Simulation summary

HfO2 [Pca21], La on Hf's site next to Sc on Hf's site; hybrid DFT (HSE06) (remark: the host may rearrange around La_Hf–Sc_Hf(+2)); total magnetic moment in charge state +2 2 μ_B